Calculated properties

According to HSE06 hybrid DFT, AgAuC<sub>2</sub>N<sub>2</sub>S<sub>2</sub> (space group Cc, no. 9) has an excess enthalpy over a mechanical mixture of C2/c AgCNS and C2/c AuCNS of 1.507 meV/atom.